Crystal  Space group  Case  Theory  Remark  Result  lab value
C6H22N2O6P2  P21/c  -  r²SCAN+D3(BJ)  -  formation energy -0.7 eV atom⁻¹  -
PdRh₄La₂As₃  P4̄m2, No. 115  -  r²SCAN  -  formation energy -0.9 eV atom⁻¹  -
SnSc₄C₂Se  P6̄m2, No. 187  -  GGA-PBEsol  -  formation energy -1.0 eV atom⁻¹  -
SnAlV₆  R3̄, No. 148  -  GGA-PBEsol  -  electronic density of states near the Fermi level (within about 0.4 eV) 1.406 states/eV per atom  -
Cs₄Cu₂PBi  Amm2, No. 38  -  GGA-PBEsol  -  calculated bandgap 1.0 eV  -
Ni₂FeSb  Fm3̄m, No. 225  -  GGA-PBEsol  not the ground state  lowest optical-branch frequency at the BZ center (negative for an imaginary mode) 136.5 cm^-1  -
AlInCaSe₄  I4̄, No. 82  biaxially strained by +1% in the (100) plane  GGA-PBEsol  doubtful  directionally averaged hole effective mass (harmonic mean) 1.126 m0  -
CaSO  Imm2, No. 44  -  MS1  -  average volume per atom 19 Å³/atom  -
LaZr7Si8  Cm  -  TM  -  electronic density of states near the Fermi level (within about 0.4 eV) 0.392 states/eV per atom  -
AlBiO₃  R3m, No. 160  -  LDA+U+SOC  -  calculated direct gap Eg,dir 2.809 eV  -
TaNi3  Pmmn  +2% uniaxial strain along [100], other dimensions held  SevenNet-l3i5 (machine-learned potential)  -  strain energy per atom 4.194 meV per atom; tension-positive uniaxial stress 5.363 GPa  -
LaH₂Br  R3̄m, No. 166  -  PET-OMAD-S+D3(BJ) (machine-learned potential)  -  arithmetic mean of the Voigt and Reuss shear moduli 20.84 GPa; Hill-averaged Young's modulus 54.04 GPa; elastic stiffness c11 115.1 GPa; elastic stiffness c12 63.81 GPa; elastic stiffness c13 11.43 GPa; elastic stiffness c33 51.50 GPa  -
Fe₃B  I4̄2m, No. 121  -  MACE-MPA-0 (machine-learned potential)  -  arithmetic mean of the Voigt and Reuss shear moduli 104.1 GPa; Hill-averaged Young's modulus 265.8 GPa; elastic stiffness c11 289.8 GPa; elastic stiffness c12 183.1 GPa; elastic stiffness c13 116.8 GPa; elastic stiffness c33 371.7 GPa  Fe3B (amorphous): Young's modulus = 185 GPa (at magnetic saturation)
rock-salt PuSb  -  biaxially strained by +1.5% in the (001) plane  mBEEF  -  electronic density of states near the Fermi level (within about 0.2 eV) 3.218 states/eV per atom; mean Fermi speed 0.821 10⁵ m/s; spin polarization around the Fermi energy 95.79 %; maximum local spin moment 5.201 Bohr magnetons; strain energy per atom 6.017 meV per atom; ⟨σ∥⟩ (tension positive) 2.095 GPa  unstrained PuSb (NaCl type, Fm-3m): ordered moment = 0.75 μB (for Pu, ferromagnetic phase)
FePd3Pt5  Imm2  spins ferromagnetic  HSE06  -  electronic density of states near the Fermi level (within about 0.4 eV) 0.467 states/eV per atom; spin polarization around the Fermi energy -34.76 %; maximum local spin moment 3.818 Bohr magnetons  -
PdBaS₃  P6₃/mmc, No. 194  -  MN15-L  -  calculated direct gap Eg,dir 0.735 eV  -
Hf2RuPdAs2  I-42d  -  HSE06  -  calculated density 10.74 g/cc; average nearest-neighbor distance ⟨dNN⟩ 2.599 Å; unit-cell parameter a 6.057 Å; c-axis length 12.04 Å; mean distance d_avg of the 10 nearest atoms from the As site 2.860 Å  -
W₂ZrO₈  P3̄m1, No. 164  -  N12  doubtful: it includes the strain energy of another functional's geometry  formation energy -2.4 eV atom⁻¹  -
WHg₃N₄  I4̄2m, No. 121  -  MACE-MPA-0 (machine-learned potential)  -  bulk modulus 104 GPa  -
SnAg  P4mm, No. 99  -  LDA  doubtful  electronic density of states near the Fermi level (within about 0.2 eV) 0.298 states/eV per atom; energy per atom referenced to the CsCl-type structure -59.00 meV per atom  -
V₂Se₃Te  R3m, No. 160  -  r²SCAN+rVV10  -  net magnetization 0.3 Bohr magnetons per atom  -
Ni₁₃Pd₂  P1̄, No. 2  -  HSE06  -  net magnetization 0.8 Bohr magnetons per atom  -
Y4Co4Ga  C2/m  -  GGA-PBEsol  -  bulk modulus 93 GPa  -
C₁₂H₁₆Cl₂AuN₄O₂  P1̄, No. 2  biaxially strained by -0.8% in the (001) plane  r²SCAN+D3(BJ)  doubtful: the average over energy may be far from the value at the Fermi level itself, and can even change the other way  electronic density of states near the Fermi level (within about 0.4 eV) 0.073 states/eV per atom  -
Al₂GaIn₃As₆  C222, No. 21  -  SevenNet-l3i5 (machine-learned potential)  -  formation energy -0.3 eV atom⁻¹  -
KIBr  Cm, No. 8  -  HISS  -  calculated direct gap Eg,dir 2.123 eV  -
KRbBrI  P4/mmm, No. 123  +1.6% biaxial strain parallel to (110), zero out-of-plane strain  PBE0@PBE  -  calculated direct gap Eg,dir 5.809 eV  -
Ti₂PSb  P6₃/mmc, No. 194  uniaxially strained by -2% along [112̄0]  HSE12s  -  calculated bandgap 0.0 eV  -
C10H22MnN4O16P4  P-1  at 2.5 GPa  r²SCAN+rVV10  -  net magnetization 0.1 Bohr magnetons per atom  -
Na₂BeGeS₄  I4̄, No. 82  -  HSE06+BSE  -  binding energy of the lowest Q = 0 exciton 0.766 eV; E_opt (first bright exciton) 3.796 eV; E_onset (α = 10 μm⁻¹) 3.659 eV; R(589 nm) 15.97 %; refractive index at a wavelength of 589 nm 2.331  -
Au8InSn2  C2/m  -0.75% biaxial strain in the (001) plane  r²SCAN  -  electronic density of states near the Fermi level (within about 0.4 eV) 0.315 states/eV per atom  -
Cd₂Ge₃O₈  C2/m, No. 12  uniaxially strained by +2.4% along [100]  r²SCAN  -  unit-cell parameter a 11.16 Å; lattice parameter b 5.851 Å; c-axis length 4.930 Å; calculated density 6.302 g/cc; average nearest-neighbor distance ⟨dNN⟩ 1.937 Å; minimum distance from O to its nearest neighbors 1.866 Å  -